Relaxed structures from a DFT study of a free-standing (110) film of 6 cation layers cut from rutile (P42/mnm) GeO2; 2×1 cell, bare

They can include metastable forms, forms that only their symmetry keeps from distorting, and reference structures, such as a clean host or a free molecule. Many lattices were held, and may come from another functional. Learned potentials proposed many of the starting structures, and made any amorphous part.

A film (24 Ge and 48 O atoms), relaxed in r2SCAN+rVV10:
72
Lattice="5.7493 0 0 0 6.2284 0 0 0 32.1" pbc="T T F"
O 0.008 3.119 6.99
O 2.882 3.119 6.99
O 1.445 1.162 8.132
O 4.32 1.162 8.132
Ge 1.445 3.119 8.062
Ge 4.32 3.119 8.062
O 1.445 5.077 8.128
O 4.32 5.077 8.128
Ge 0.007 0.005 8.415
Ge 2.882 0.005 8.415
O 0.007 3.121 9.435
O 2.882 3.121 9.435
O 0.007 0.002 10.216
O 2.881 0.002 10.216
Ge 0.007 3.117 11.293
Ge 2.881 3.117 11.293
O 1.444 1.893 11.373
O 4.319 1.893 11.373
O 1.444 4.342 11.376
O 4.319 4.342 11.376
Ge 1.444 0.003 11.46
Ge 4.318 0.003 11.46
O 0.006 0.005 12.629
O 2.881 0.005 12.629
O 0.007 3.115 13.247
O 2.881 3.115 13.247
Ge 1.444 3.116 14.449
Ge 4.318 3.116 14.449
Ge 0.006 0.002 14.545
Ge 2.881 0.002 14.545
O 1.444 1.21 14.507
O 4.318 1.21 14.507
O 1.444 5.022 14.503
O 4.318 5.022 14.503
O 0.006 3.116 15.672
O 2.881 3.116 15.672
O 0.006 6.226 16.428
O 2.881 6.226 16.428
O 1.444 1.905 17.593
O 4.319 1.905 17.593
Ge 0.006 3.113 17.555
Ge 2.881 3.113 17.555
O 1.444 4.321 17.597
O 4.319 4.321 17.597
Ge 1.444 6.227 17.651
Ge 4.318 6.227 17.651
O 0.007 6.228 18.852
O 2.881 6.228 18.852
O 0.007 3.11 19.471
O 2.881 3.11 19.471
Ge 1.444 3.112 20.64
Ge 4.318 3.112 20.64
O 1.444 1.222 20.727
O 4.319 1.222 20.727
O 1.444 5.001 20.724
O 4.319 5.001 20.724
Ge 0.007 6.226 20.807
Ge 2.882 6.226 20.807
O 0.007 3.113 21.884
O 2.882 3.113 21.884
O 0.008 6.224 22.665
O 2.882 6.224 22.665
Ge 0.008 3.111 23.685
Ge 2.883 3.111 23.685
O 1.445 1.954 23.968
O 4.32 1.954 23.968
O 1.445 4.267 23.972
O 4.32 4.267 23.972
Ge 1.446 6.225 24.038
Ge 4.32 6.225 24.038
O 0.008 6.225 25.11
O 2.883 6.225 25.11
